Calculated properties

Calculations on Sc on Ga's site next to a vacancy of N in wurtzite GaN (P63mc) (charge +2, spin 1/2, about Cs symmetry, nucleus: Ga with 3 N at 1.88 to 1.89 Å, 3.35 Å from the atom with the most spin) with r2SCAN on HSE06 geometries yield a quadrupole coupling eQVzz/h of ⁶⁹Ga of 88.5 MHz and a net spin on the atom (in its Voronoi cell) of 0.112 electrons.